Computed values

4H-SiC, point defect $\mathrm{Si_{C}}$, 4H polytype, charge +1, spin 1/2, on the quasi-cubic site of C, about C1 symmetry, nucleus: Si with 4 C at 1.88 to 1.90 Å, 4.78 Å from the atom with the most spin
functional: r²SCAN on HSE06 geometries
∫(ρ↑ − ρ↓) dV over the atom's Voronoi cell: 0.013 electrons

zinc-blende InP (F-43m), vacancy of P, charge +2, spin 1/2, about C3v symmetry, nucleus: P with 4 In at 2.51 to 2.59 Å, 5.05 Å from the atom with the most spin, mean of 3 alike
functional: hybrid DFT (HSE06)
remark: this charge is never the stable one
∫(ρ↑ − ρ↓) dV over the atom's Voronoi cell: 0.016 electrons
atomic p spin population ρ$_{p}$ (PAW sphere): 0.007 electrons
d contribution to the site's PAW-sphere spin magnetisation: 0.001 electrons

Si, point defect $\mathrm{Zn_{i}}$, charge +1, spin 1/2, about Td symmetry, nucleus: Si with 4 Si at 2.35 to 2.36 Å, 4.72 Å from the atom with the most spin, mean of 4 alike
functional: PBEsol on HSE06 geometries
remark: probably depends on the cell's size
∫(ρ↑ − ρ↓) dV over the atom's Voronoi cell: 0.003 electrons

β-Si$_{3}$N$_{4}$, point defect $\mathrm{P_{N}}$, charge -1, spin 1/2, on the N site with 3 Si at a mean 1.74 Å, about C1 symmetry, nucleus: Si with 4 N at 1.71 to 1.73 Å, 4.77 Å from the atom with the most spin
functional: r²SCAN on HSE06 geometries
remark: this charge is never the stable one
∫(ρ↑ − ρ↓) dV over the atom's Voronoi cell: 0.019 electrons